DFT results

compound, system, method, result
fourth transition state in the aqueous cleavage of the Si-Sn bond of SiF3-SnH3 (a cluster model of SiGeSn) by OH⁻, "3 further explicit waters, etchant at 1 mol/L, associative path; at this point: H transfer", B3LYP-D4/C-PCM, Si-Sn distance (bond to the leaving group) 4.713 Å; magnitude of the imaginary frequency 398 cm-1
seventh transition state in the aqueous oxidation of the Si-Sn bond of SiF3-SnH3 (a cluster model of SiGeSn) by HO2⁻, "3 further explicit waters, etchant at 1 mol/L, multistep oxidation; at this point: Si-O breaks", B3LYP-D4/C-PCM, Si-Sn distance (bond to the leaving group) 2.623 Å; magnitude of the imaginary frequency 54 cm-1
second saddle point along the reaction coordinate for Si–Sn cleavage by HF2⁻ in water (SiGeSn modeled as a SiF3-SnH3 cluster), "3 further explicit waters, etchant at 1 mol/L, associative path; at this point: Si-F forms and H transfer", B3LYP-D4/C-PCM, Si-Sn distance (bond to the leaving group) 2.603 Å; magnitude of the imaginary frequency 137 cm-1; Si-F distance (forming bond) 2.395 Å; angle between the forming bond and the bond to the leaving group 78 degrees
first intermediate in the aqueous cleavage of the Si-Sn bond of SiF3-SnH3 (a cluster model of SiGeSn) by water, "3 further explicit waters, in pure water, associative path; at this point: adduct", B3LYP-D4/C-PCM, Si-Sn distance (bond to the leaving group) 2.584 Å; Si-O distance (new bond) 1.914 Å; angle between the new bond and the bond to the leaving group 92 degrees